First-principles data

Formula	Symmetry	Case	Functional	Isotropic ¹³C hyperfine coupling a [MHz]	Axial ¹³C hyperfine coupling b (A∥ = a + 2b) [MHz]	Net spin on the atom (in its Voronoi cell) [electrons]
alpha-quartz SiO2	P3221	C on O's site next to Mg on Si's site, charge -1, spin 1/2, about C1 symmetry, nucleus: C with 1 O at 1.40 Å, 1 Si at 1.79 Å and 1 Mg at 2.06 Å, part of the defect and with the most spin	DD-PBE0 on HSE06 geometries	98.8	69.4	0.772